DFT results

Calculations on monoclinic Sr8RhAgAu2 (P2/m, monoclinic) with r2SCAN yield a mean atomic volume of 40.8 Å^3/atom.

With r2SCAN, we obtain for Sc4Ni2CuZn (R-3m) a theoretical band-gap energy of 0.00 eV.

Calculations on rhombohedral RbRuF6 (R-3m, rhombohedral) with r2SCAN yield an avg. Bader vol. (Rb) of 25.1 Å³, an avg. Bader vol. (Ru) of 9.3 Å³ and an avg. Bader vol. (F) of 15.9 Å³.

With r2SCAN, we obtain for type K Eu2Si2O7 a spontaneous magnetization of 1.05 T.

With r2SCAN, we obtain for tetragonal ScHf5Si4 (P4/m, tetragonal) an E_f of -0.81 eV/atom.

With r2SCAN, we obtain for orthorhombic Ni5Ga3 (Pbam, orthorhombic) an absorption cross section per unit volume of a small sphere in water from 400 to 700 nm of 23 μm²/μm³ and an absorption cross section per unit volume of a small sphere in water from 700 to 1350 nm of 4.0 μm²/μm³.

With r2SCAN, we obtain for orthorhombic Sr2NiCuGe4 (Amm2, orthorhombic) a density of states at the Fermi energy of 0.39 per eV per atom.

With r2SCAN+rVV10, we obtain for orthorhombic TbFe(CN)6·4H2O (Cmcm, orthorhombic) a number of 2p electrons per oxygen atom in filled states of 5.0, an occupied O 2p band center relative to the valence band maximum of -4.36 eV, a number of 2p electrons per nitrogen atom in filled states of 3.6, an occupied N 2p band center relative to the valence band maximum of -3.06 eV, a number of 1s electrons per hydrogen atom in filled states of 0.4 and an occupied H 1s band center relative to the valence band maximum of -7.46 eV.

Calculations on Sn4SbAs5 (I4/mmm) with r2SCAN yield a hyperbolic spectral bandwidth Δ(ħω) of 0.00 eV and an average interband dielectric loss factor ε″ over the 800–2500 nm band of 24.

With r2SCAN, we obtain for ScCu4Ga (F-43m) an elastic constant C11 of 199 GPa, an elastic constant C12 of 101 GPa and an elastic constant C44 of 76.1 GPa.

Calculations on triclinic Ti3VW (P-1, triclinic) with r2SCAN yield an absolute local spin moment on Ti including SOC of 0.38 Bohr magnetons and an absolute local spin moment on V including SOC of 1.36 Bohr magnetons.

With r2SCAN+rVV10, we obtain for monoclinic RbGeClF2 (P21/m, monoclinic) a number of 4p electrons per rubidium atom in filled states of 6.0, an occupied Rb 4p band center relative to the valence band maximum of -9.25 eV, a number of 4s electrons per germanium atom in filled states of 1.6, an occupied Ge 4s band center relative to the valence band maximum of -4.69 eV, a number of 4p electrons per germanium atom in filled states of 1.2 and an occupied Ge 4p band center relative to the valence band maximum of -3.31 eV.

Calculations on MoRu3 (P63/mmc) with r2SCAN yield a Mo 4d partial density of states at the Fermi level per eV per Mo atom of 0.62 and a Ru 4d partial density of states at the Fermi level per eV per Ru atom of 0.97.

With r2SCAN, we obtain for orthorhombic VCr2Mn (Immm, orthorhombic) a reflection dip wavelength λ_dip of 500 nm and a dip reflectance of 52 %.

Calculations on orthorhombic AgCrZrS4 (Imma, orthorhombic) with r2SCAN yield an effective hole mass parallel to a of 0.90 m0, a c-axis hole effective mass of 1.0 m0 and a mh* (∥ b) of 1.1 m0.

Calculations on Ba2YAmO6 (Fm-3m) with r2SCAN yield an electron effective mass m* of 38.00 m0.

With r2SCAN, we obtain for tetragonal BeZnSn2As4 (I-42m, tetragonal) an avg. Bader vol. (Be) of 2.8 Å³, an avg. Bader vol. (Zn) of 16.1 Å³, an avg. Bader vol. (Sn) of 24.3 Å³ and an avg. Bader vol. (As) of 30.6 Å³.

Calculations on hexagonal YMg4Ag (P-62m, hexagonal) with r2SCAN yield a theoretical band-gap energy of 0.00 eV.

Calculations on monoclinic C9H11Cl3N6Pt (P21/m, monoclinic) with r2SCAN+rVV10 yield a b-axis electron effective mass of 21 m0 and an electron effective mass in a direction tilted 20 degrees from the a axis of 48 m0.

With r2SCAN, we obtain for orthorhombic YRh2Al10 (Cmcm, orthorhombic) an unscreened intraband plasma energy of 2.70 eV, a smallest eigenvalue of the unscreened plasma frequency tensor of 2.24 eV, a lowest plasmon excitation energy of 16.90 eV, a solar absorptivity of the opaque material of 38 %, a visible transmittance T_vis at a film thickness of 10 nm of 14 % and a hyperbolic spectral bandwidth Δ(ħω) of 0.00 eV.

With r2SCAN, we obtain for tetragonal V5MoSb2 (P-4m2, tetragonal) a mean Bader charge on vanadium atoms of 0.56 e, a mean Bader charge on molybdenum atoms of -0.39 e and a mean Bader charge on antimony atoms of -1.20 e.

Calculations on L12 Mg3In (Pm-3m, cubic) with r2SCAN yield a L* of 92, a CIE 1976 a* coordinate of 3, a CIELAB yellow-blue coordinate b* of -1 and a metric chroma C*ab of 3.

Calculations on orthorhombic NaAuThTe3 (Cmcm, orthorhombic) with r2SCAN+rVV10 shifted to the HSE06 gap yield a theoretical offset of the absorption onset above the band gap of 0.32 eV, a direct-transition absorption onset at α = 10 × 10⁴ cm⁻¹ of 2.33 eV, a direct contribution to the absorption coefficient at 589 nm of 3.9 per μm and an ideal solar conversion efficiency of a 0.5 micron thick PV cell without phonon-assisted absorption of 25.5 %.

Calculations on KLuP2S6 (P-1) with r2SCAN yield a theoretical minimum direct band gap of 3.03 eV.